Calculated properties

[r2SCAN] monoclinic Ti2HfSe6 (C2/m), (001) in-plane biaxial strain of -0.8%: longest Ti–neighbour distance in the first coordination sphere = 2.596 Å, (001) out-of-plane strain = 1.046 %
[r2SCAN] monoclinic TiCdBaSe4 (P21/m), (100) in-plane biaxial strain of -1%: longest Ti–neighbour distance in the first coordination sphere = 2.391 Å, (100) out-of-plane strain = 0.783 %
[PBEsol] monoclinic ordered TiNiGe0.25Si0.75 (Pm), -0.5% axial strain in the [100] direction: longest Ti–neighbour distance in the first coordination sphere = 3.220 Å, avg. transverse strain εT = 0.137 %
[HSE06+D3] monoclinic TiHf2S4Se2 (Cm), (001) in-plane biaxial strain of -0.5%: longest Ti–neighbour distance in the first coordination sphere = 2.528 Å, (001) out-of-plane strain = 0.169 %